Simulation summary

CaCdCu4O6 (space group No. 25) by DFT (r2SCAN) => mass density 5.806 g/cm^3, mean nearest-neighbor separation 1.932 angstrom, cell parameter a 4.040 angstrom, cell length b 10.01 angstrom, c 3.554 angstrom, average distance between Ca and its 6 nearest neighbours 2.382 angstrom
HfZrSnSe6 (space group No. 149) by mBEEF => computed minimum direct energy gap 0.657 eV
Cu2GaBS4 (space group No. 82) by DFT (PBEsol) => ΔH_f -0.51 eV per atom
Ca2LaTaO6 (space group R-3), +0.8% biaxial strain in the (0001) plane by DFT (r2SCAN) => out-of-plane strain normal to (0001) -0.575 %
In4N3P (space group No. 6) by PET-OMat-S (machine-learned potential) => volume per atom 18.4 Å^3/atom
ScHfTi2O4 (space group No. 10), on the lattice of ScHfTi2N4 by DFT (PBEsol) => density of electronic states g(E) within roughly 0.2 eV on either side of the Fermi level 0.490 states/eV per atom
HfTi2S3Se3 (space group No. 156) by PBEsol+DMFT => largest paramagnetic-state d-shell local moment at long times 0.032 μB, largest instantaneous d-shell moment m_inst 1.446 μB
W2ZnSe4 (space group No. 227) by DFT (PBEsol) (remark: without LO-TO splitting) => maximum zone-center phonon frequency (no LO-TO splitting) 271 cm⁻¹